[rev-vdW-DF2] α-cristobalite SiO₂(101) with a single-silanol density of 4.9 nm⁻², band of the O-H stretch of weakly hydrogen-bonded OH bonded to Si (one mode per cell) at the reacting site after the step O-SiMe3* + AlMe2(OiPr) → O-AlMe(OiPr)* + SiMe4 (earlier: SiMe3(NMe2) binds at O-H and loses NMe2 as HNMe2), 1.6 nm² surface cell (remark: such values missed their lab check in r2SCAN+rVV10; the product may have lower forms): ν̃_harm = 3480 cm^-1